orthorhombic Hf$_{0.5}$Zr$_{0.5}$O$_{2}$(100)/amorphous SiO$_{2}$ stack, O atom (bonded to 2 Hf at 2.10 to 2.31 Å and 2 Zr at 2.13 to 2.25 Å; 2.8 Å into the orthorhombic Hf0.5Zr0.5O2 from the interface) in a stack
functional: HSE06 ΔSCF
remark: atoms' shifts narrowly missed their lab check; one small model of the interface; the alloy is an ordered stand-in
O 1s core-level shift relative to the mean binding energy inside orthorhombic Hf$_{0.5}$Zr$_{0.5}$O$_{2}$: 0.13 eV

bare NiAl(110), N atom (bonded to O, and to 2 Ni and Al of the surface) of intact adsorbed NO, coverage 1.08 per nm²
functional: RPBE ΔSCF on r2SCAN+rVV10 geometries
remark: not checked against measurements
work-function-corrected N 1s binding energy shift vs. N with 3 bonded H neighbours in NH$_{3}$ vapour (Φ of the adsorbate-free surface added): -2.37 eV